First-principles data

Formula & Symmetry & System & Method & Remark & Ionisation energy [eV] \\
\hline
In$_3$Al$_2$PAs$_4$ & Imm2 & (100) face, 6.2 Å thick film & HSE06 hybrid DFT & - & 5.47 \\
CuHg$_2$InSe$_4$ & Cm & (010) face, 8.4 Å thick film & DFT (PBEsol) & - & 5.06 \\
Rb$_2$HOCl & P2$_1$/m & (010) face, 4.4 Å thick film & HSE12s & - & 5.91 \\
CsK2At3 & P-3m1 & (10-10) surface, 9.0 Å film & MS-PBEl & - & 4.53 \\
Cs$_2$OsO$_2$Cl$_4$ & I4/mmm & (100) face, 14.4 Å thick film & SG4 & - & 5.60 \\
GaAl3P2Sb2 & Cm & (010) surface, 8.2 Å film & HSE06 hybrid DFT & - & 5.62 \\
InAl$_2$As$_3$ & Pmn2$_1$ & (100) face, 4.1 Å thick film & DFT (PBEsol) & - & 5.51 \\
MgTeMoO$_6$ & - & vanadium substitutional on Mo in a sheet, 1/4 substitution & HSE06 hybrid DFT & doubtful & 8.23 \\
2H-WTe$_2$ & - & atomically thin sheet, 3-layer-thick film & HSE06 hybrid DFT & - & 4.94 \\
B5P2AsSb2 & C2 & (100) surface, 15.3 Å film & SCAN & - & 4.96 \\
Ag2TeS & Cmc21 & (100) surface, 6.7 Å film & r2SCAN+rVV10 & - & 4.94 \\
Pb$_3$CdSnTe$_5$ & Cm & (010) face, 6.7 Å thick film & vdW-DF2 & - & 4.95 \\
Ba$_4$P$_2$O & Cmce & (110) face, 16.2 Å thick film & HLE16 & - & 2.89 \\
CuBSSe & Cc & (010) surface, 10.8 Å film & BEEF-vdW & - & 5.45 \\
RbAlSbH & R3m & (11-20) surface, 4.4 Å film & DFT (PBEsol) & - & 3.73 \\
In5AlAs6 & P31m & (10-10) surface, 19.1 Å film & N12-SX & - & 5.12 \\
LiLuF4 & I41/a & (101) surface, 9.2 Å film & r2SCAN meta-GGA & - & 8.27 \\
NaPrO2 & I41/amd & (001) surface, 5.4 Å film & r2SCAN+SOC & - & 2.21 \\
SrCaSi & F$\bar{4}$3m & (110) face, 5.2 Å thick film & vdW-DF-C09 & - & 2.09 \\
SrThBr6 & - & I substituting for Br (next to 2 Th) in a sheet, 1 in 24 & HISS & - & 7.54 \\
LiSnBr$_3$ & R3c & (11$\bar{2}$0) face, 3.6 Å thick film & HSE06 hybrid DFT & - & 7.03 \\
Cs2RbI3 & Immm & (100) surface, 10.6 Å film & r2SCAN meta-GGA & - & 5.38 \\
α-GaBr$_2$ & Pnna & (001) face, 5.0 Å thick film & SOGGA & - & 6.54 \\
InGa$_2$AlO$_6$ & C2/c & (001) face, 5.2 Å thick film & HISS & - & 8.77 \\